{"compound": "PtRaCl6", "space_group": "No. 166", "system": "biaxial ε_∥ = +0.75%, (0001) plane", "method": "HSE06", "strong optical absorption onset E_onset at 10 μm⁻¹ [eV]": 3.613, "reflectance at 589 nm [%]": 12.13, "refractive index at a wavelength of 589 nm": 2.069, "extinction coefficient k at 589 nm": 0.000, "refractive index at a wavelength of 193 nm": 1.634, "extinction coefficient k at 193 nm": 0.702}
{"compound": "POCl3", "space_group": "No. 31", "system": "P = 3 GPa", "method": "rev-vdW-DF2", "strong optical absorption onset E_onset at 10 μm⁻¹ [eV]": 4.993, "reflectance at 589 nm [%]": 9.753, "refractive index at a wavelength of 589 nm": 1.908, "extinction coefficient k at 589 nm": 0.000, "refractive index at a wavelength of 193 nm": 2.318, "extinction coefficient k at 193 nm": 0.538}
{"compound": "SiCl3", "space_group": "No. 148", "system": "P = 1 GPa", "method": "r2SCAN+D3(BJ)", "strong optical absorption onset E_onset at 10 μm⁻¹ [eV]": 5.673, "reflectance at 589 nm [%]": 8.404, "refractive index at a wavelength of 589 nm": 1.817, "extinction coefficient k at 589 nm": 0.000, "refractive index at a wavelength of 193 nm": 1.974, "extinction coefficient k at 193 nm": 0.449}
{"compound": "SiH4", "space_group": "No. 15", "method": "r2SCAN0", "strong optical absorption onset E_onset at 10 μm⁻¹ [eV]": 9.276, "extinction coefficient k at 589 nm": 0.000, "extinction coefficient k at 193 nm": 0.000}
{"compound": "SnZnCdO4", "space_group": "No. 10", "method": "HSEsol", "strong optical absorption onset E_onset at 10 μm⁻¹ [eV]": 3.861, "reflectance at 589 nm [%]": 11.97, "refractive index at a wavelength of 589 nm": 2.058, "extinction coefficient k at 589 nm": 0.000, "refractive index at a wavelength of 193 nm": 2.135, "extinction coefficient k at 193 nm": 0.505}
{"compound": "HfTa2WO10", "space_group": "P4", "system": "at 10 GPa", "method": "HSE06", "strong optical absorption onset E_onset at 10 μm⁻¹ [eV]": 5.253, "reflectance at 589 nm [%]": 12.75, "refractive index at a wavelength of 589 nm": 2.111, "extinction coefficient k at 589 nm": 0.000, "refractive index at a wavelength of 193 nm": 2.527}
{"compound": "Cs2AgSbF6", "space_group": "Fm-3m", "method": "PBEsol", "strong optical absorption onset E_onset at 10 μm⁻¹ [eV]": 2.907, "reflectance at 589 nm [%]": 11.16, "refractive index at a wavelength of 589 nm": 2.003, "extinction coefficient k at 589 nm": 0.000, "refractive index at a wavelength of 193 nm": 1.657, "extinction coefficient k at 193 nm": 0.368}
{"compound": "modified spinel Mg2SiO4", "system": "P = 20 GPa", "experimental value": "Mg2SiO4 (beta, Imma) at ambient pressure: refractive index 1.702 (mean index of birefringent phase)", "method": "r2SCANh", "strong optical absorption onset E_onset at 10 μm⁻¹ [eV]": 8.801, "reflectance at 589 nm [%]": 5.775, "refractive index at a wavelength of 589 nm": 1.633, "extinction coefficient k at 589 nm": 0.000, "refractive index at a wavelength of 193 nm": 1.756, "extinction coefficient k at 193 nm": 0.000}